SrC2N2Se2 in C2/c / r2SCAN / avg. NN distance at the Sr site (4 neighbors) 2.693 angstrom
SrPbC4N4S4 in C2 / HSE06 / avg. NN distance at the Sr site (4 neighbors) 2.674 angstrom